- monoclinic Na₃ScF₆, (001) facet, 4.1 Å thick film: PET-MAD-S 1.6 (machine-learned potential) surface energy 0.58 J/m²
- Ti₄RuAlN₂ in No. 187, (11-20) facet, 7.3 Å thick film: r²SCAN+SOC (remark: doubtful: it includes the strain energy of another functional's geometry) surface energy 2.44 J/m²